DFT results

perovskite (SrTiO3)_4 cell with 2 H inserted interstitially and 1 of the Sr sites left empty, Cm symmetry, lowest in energy of the configurations tested, zero-stress cell, axes apc ≤ bpc ≤ cpc, single domain at constant strain and 0 K
functional: r2SCAN+rVV10 with its own Born charges and ε∞
remark: this method missed its lab check; functionals disagree over twofold along one direction; the cell is polar, so this may be a frozen ferroelectric's response; omits the quantum motion that keeps real SrTiO3 non-polar
static permittivity along a: 105
static permittivity along b: 30.8
static permittivity along c: 29.1

SrTiO3 crystallized in a perovskite lattice, (111) film clamped to the lattice of SrRuO3, space group Cc, pseudocubic axes a ≤ b ≤ c, single domain at 0 K and fixed strain
functional: r2SCAN+rVV10 with its own Born charges and ε∞
remark: this method missed its lab check; functionals disagree over twofold along one direction; functionals disagree on whether it's polar; the cell is polar, so this may be a frozen ferroelectric's response; omits the quantum motion that keeps real SrTiO3 non-polar
static permittivity along a: 465
static permittivity along b: 488
static permittivity along c: 488

rock-salt CaO, stress-free, space group Fm-3m, pseudocubic axes a ≤ b ≤ c, single domain at 0 K and fixed strain
functional: PBEsol
remark: this method missed its lab check
static permittivity along a: 15.7
static permittivity along b: 15.7
static permittivity along c: 15.7

perovskite YAlO3, stress-free, space group Pnma, pseudocubic axes a ≤ b ≤ c, single domain at 0 K and fixed strain
functional: r2SCAN+rVV10 with PBEsol's Born charges and ε∞
static permittivity along a: 16.4
static permittivity along b: 16.8
static permittivity along c: 16.8

CaSnO3 crystallized in a perovskite lattice, space group Pnma, unstressed, pseudo-cubic axes ordered a ≤ b ≤ c, fixed-strain monodomain response at 0 K
functional: PBEsol
static permittivity along a: 25.3
static permittivity along b: 15.2
static permittivity along c: 15.2

CaHfO3 crystallized in a perovskite lattice, space group Pnma, unstressed, pseudo-cubic axes ordered a ≤ b ≤ c, fixed-strain monodomain response at 0 K
functional: r2SCAN+rVV10 with PBEsol's Born charges and ε∞
static permittivity along a: 34.7
static permittivity along b: 23.4
static permittivity along c: 23.4

GdAlO3 crystallized in a perovskite lattice, space group Pnma, unstressed, pseudo-cubic axes ordered a ≤ b ≤ c, fixed-strain monodomain response at 0 K
functional: PBEsol
static permittivity along a: 16.8
static permittivity along b: 17.8
static permittivity along c: 17.8

Sr2TiO4 in the Ruddlesden-Popper structure, stress-free, space group I4/mmm, the ideal Ruddlesden-Popper cell's axes a ≤ b, single domain at 0 K and fixed strain
functional: r2SCAN+rVV10 with PBEsol's Born charges and ε∞
remark: this method missed its lab check
static permittivity along a: 70.4
static permittivity along b: 70.4
static permittivity along c: 18.9

perovskite CdSnO3, stress-free, space group Pnma, pseudocubic axes a ≤ b ≤ c, single domain at 0 K and fixed strain
functional: LDA
remark: a very soft mode makes the permittivity uncertain along one axis
static permittivity along a: 15.6
static permittivity along b: 15.6
static permittivity along c: 113

Sr3Zr2O7 in the Ruddlesden-Popper structure, stress-free, space group Cmc21, the ideal Ruddlesden-Popper cell's axes a ≤ b, single domain at 0 K and fixed strain
functional: r2SCAN+rVV10 with PBEsol's Born charges and ε∞
remark: not checked against measurements
static permittivity along a: 31.0
static permittivity along b: 31.0
static permittivity along c: 18.2

LaLuO3 crystallized in a perovskite lattice, space group Pnma, unstressed, pseudo-cubic axes ordered a ≤ b ≤ c, fixed-strain monodomain response at 0 K
functional: PBEsol
static permittivity along a: 28.3
static permittivity along b: 28.3
static permittivity along c: 36.1

rutile modification of GeO2, stress-free, space group P42/mnm, the ideal rutile cell's axes a ≤ b, single domain at 0 K and fixed strain
functional: r2SCAN+rVV10 with PBEsol's Born charges and ε∞
remark: this method missed its lab check
static permittivity along a: 13.9
static permittivity along b: 13.9
static permittivity along c: 10.6

Sr4Ti3O10 in the Ruddlesden-Popper structure, stress-free, space group Cmce, the ideal Ruddlesden-Popper cell's axes a ≤ b, single domain at 0 K and fixed strain
functional: PBEsol
remark: the same calculation in r2SCAN+rVV10 missed its lab check; a very soft mode makes the permittivity uncertain along one axis; functionals disagree over twofold along one direction; the soft mode is very sensitive to the pseudopotentials
static permittivity along a: 720
static permittivity along b: 720
static permittivity along c: 39.9

Sr4Zr3O10 in the Ruddlesden-Popper structure, stress-free, space group P21/c, the ideal Ruddlesden-Popper cell's axes a ≤ b, single domain at 0 K and fixed strain
functional: PBEsol
remark: the Ruddlesden-Popper cell can't hold tilts that may lower it
static permittivity along a: 34.2
static permittivity along b: 34.2
static permittivity along c: 22.2

SrTiO3 crystallized in a perovskite lattice, (111) film clamped to the lattice of SrVO3, space group P-1, pseudocubic axes a ≤ b ≤ c, single domain at 0 K and fixed strain
functional: r2SCAN+rVV10 with its own Born charges and ε∞
remark: this method missed its lab check; functionals disagree over twofold along one direction; omits the quantum motion that keeps real SrTiO3 non-polar
static permittivity along a: 287
static permittivity along b: 286
static permittivity along c: 260

rutile-structured TiO2 with Ti-site co-substitution of 1 Al and 1 Ta per 8-f.u. supercell, (101) film commensurately strained to a MoO2 substrate, minimum-energy configuration among those examined, P1, ideal rutile crystal axes, single domain, 0 K, all strains held constant
functional: r2SCAN+rVV10 with its own Born charges and ε∞
remark: this method missed its lab check; a very soft mode makes the permittivity uncertain normal to the film; for one orientation of the dopants; the cell is polar, so this may be a frozen ferroelectric's response; undoped rutile TiO2 comes out much too soft
static permittivity along a: 150
static permittivity along b: 197
static permittivity along c: 90.4

CaZrO3 crystallized in a perovskite lattice, space group Pnma, unstressed, pseudo-cubic axes ordered a ≤ b ≤ c, fixed-strain monodomain response at 0 K
functional: r2SCAN+rVV10 with PBEsol's Born charges and ε∞
static permittivity along a: 49.5
static permittivity along b: 29.1
static permittivity along c: 29.1

CdTiO3 crystallized in a perovskite lattice, stress-free, space group Pna21, pseudocubic axes a ≤ b ≤ c, single domain at 0 K and fixed strain
functional: r2SCAN+rVV10 with PBEsol's Born charges and ε∞
remark: this method missed its lab check; the cell is polar, so this may be a frozen ferroelectric's response
static permittivity along a: 194
static permittivity along b: 194
static permittivity along c: 112